Nb3CoC in Cmcm was studied in r2SCAN meta-GGA, where its average atomic basin volume of niobium from Bader analysis equals 14.4 Å³, its average atomic basin volume of cobalt from Bader analysis equals 16.7 Å³ and its average atomic basin volume of carbon from Bader analysis equals 11.3 Å³.

Within r2SCAN meta-GGA, Gd₃In₅O₁₂ in Ia-3d, No. 230 is found to have an electron effective mass of 0.30 m_e.

Pt₃Ag in Cmmm, No. 65 was studied in r2SCAN meta-GGA, where its optical absorption per unit volume of a small spherical particle in water between 400 and 700 nm equals 16 μm²/μm³ and its optical absorption per unit volume of a small spherical particle in water between 700 and 1350 nm equals 2.6 μm²/μm³.

Within r2SCAN meta-GGA, Ca2Ag4Ga5 in Immm is found to have an optical absorption per unit volume of a small spherical particle in water between 400 and 700 nm of 17 μm²/μm³ and an optical absorption per unit volume of a small spherical particle in water between 700 and 1350 nm of 4.2 μm²/μm³.